rev-vdW-DF2 gives HF adsorbate on the silicon-terminated (112) face of tetragonal-phase MoSi2 a d_F–H of the adsorbed species of 0.95 Å.